First-principles data

At the r2SCAN+rVV10 level, a neutral H interstitial in V13Cr3 (space group Amm2, no. 38) (32-site supercell) shows an electronic density of states near the Fermi level (within about 0.4 eV) of 1.254 states/eV per atom.
According to PBEsol, Si substituting for P in BaScP2O8 (space group P-3m1, no. 164) (1/6 substitution) has an electronic density of states near the Fermi level (within about 0.4 eV) of 0.694 states/eV per atom.